crystal  symmetry  case  functional  remark  result
Ti  #194  hydrogen atoms inserted at random interstitial positions, defect-to-lattice-site ratio 3.1:100, frozen ions, orientationally averaged  PBEsol + Kubo-Greenwood  not checked against measurements; the extrapolation to zero broadening is over 20% unsure; unreliable and perhaps mostly an artifact, as the method gives even the perfect crystal a sizable resistivity  electrical resistivity in the T → 0 limit 19.0 μΩ-cm; residual resistivity per unit defect concentration 6.1 μΩ cm per % of sites
IrSi  #62  randomly distributed Si vacancies, Si-site fraction 6%, overall site fraction 3.0/100, no phonons, direction-averaged  r2SCAN + Kubo-Greenwood on PBEsol geometries  not checked against measurements; over 15% unsure, as the sampled cells differ; part may come from the host's own distortion; a cell changed shape, which a film might not allow  electrical resistivity in the T → 0 limit 200 μΩ-cm; residual resistivity per unit defect concentration 67 μΩ cm per % of sites
Rh  #225  nitrogen atoms inserted at random interstitial positions, defect-to-lattice-site ratio 5.8:100, frozen ions, orientationally averaged  LDA + Kubo-Greenwood on PBEsol geometries  not checked against measurements  electrical resistivity in the T → 0 limit 12.5 μΩ-cm; residual resistivity per unit defect concentration 2.2 μΩ cm per % of sites
Ni<sub>2</sub>Al<sub>3</sub>  #164  oxygen atoms inserted at random interstitial positions, defect-to-lattice-site ratio 3.0:100, initial position set by a DFT site search, no thermal displacements, directional average  PBEsol + Kubo-Greenwood  not checked against measurements; the interstitials may not be on their most stable site; another site could change it twofold or more; many interstitials left their starting site  electrical resistivity in the T → 0 limit 48.8 μΩ-cm; residual resistivity per unit defect concentration 16 μΩ cm per % of sites
amorphous Al3V  -  melt-quenched, atoms at rest  PBEsol + Kubo-Greenwood  the same calculation in r2SCAN missed its lab check on glasses; a learned potential made the glass  resistivity at 0 K 167 μΩ-cm
Pt<sub>2</sub>Si  #139  randomly distributed Si vacancies, Si-site fraction 18%, overall site fraction 6.1/100, no phonons, direction-averaged  r2SCAN + Kubo-Greenwood on PBEsol geometries  not checked against measurements; spin-orbit coupling, which is left out, would probably raise it; even the perfect host changes shape in PBEsol, so it may not keep this structure  electrical resistivity in the T → 0 limit 18.7 μΩ-cm; residual resistivity per unit defect concentration 3.1 μΩ cm per % of sites
CuAl  #12  randomly distributed Al vacancies, Al-site fraction 6%, overall site fraction 3.0/100, no phonons, direction-averaged  r2SCAN + Kubo-Greenwood on PBEsol geometries  not checked against measurements  electrical resistivity in the T → 0 limit 24.5 μΩ-cm; residual resistivity per unit defect concentration 8.2 μΩ cm per % of sites
Ni<sub>5</sub>Al<sub>3</sub>  #65  anti-site disordering, degree of long-range order η = 0.00, 1 for perfect order, 0 for a random alloy, no lattice vibrations, isotropic average  r2SCAN + Kubo-Greenwood on PBEsol geometries  not checked against measurements; a cell changed shape, which a film might not allow  electrical resistivity in the T → 0 limit 64.3 μΩ-cm
Cu  Fm-3m  randomly placed interstitial H atoms, 12.0 per 100 lattice sites, atoms at rest, averaged over directions  r2SCAN + Kubo-Greenwood on PBEsol geometries  not checked against measurements  electrical resistivity in the T → 0 limit 14.8 μΩ-cm; residual resistivity per unit defect concentration 1.2 μΩ cm per % of sites
Ni<sub>2</sub>Si  #62  oxygen atoms inserted at random interstitial positions, defect-to-lattice-site ratio 6.2:100, frozen ions, orientationally averaged  PBEsol + Kubo-Greenwood  not checked against measurements  electrical resistivity in the T → 0 limit 127 μΩ-cm; residual resistivity per unit defect concentration 20 μΩ cm per % of sites
IrAl  Pm-3m  randomly placed Ir atoms on Al sites, 6.1 per 100 lattice sites, or 12% of the Al sites, atoms at rest, averaged over directions  PBEsol + Kubo-Greenwood  not checked against measurements; spin-orbit coupling, which is left out, would probably raise it; a cell changed shape, which a film might not allow  electrical resistivity in the T → 0 limit 199 μΩ-cm; residual resistivity per unit defect concentration 32 μΩ cm per % of sites
Mo<sub>3</sub>Al  #223  anti-site disordering, degree of long-range order η = 0.00, 1 for perfect order, 0 for a random alloy, no lattice vibrations, isotropic average  r2SCAN + Kubo-Greenwood on PBEsol geometries  not checked against measurements  electrical resistivity in the T → 0 limit 109 μΩ-cm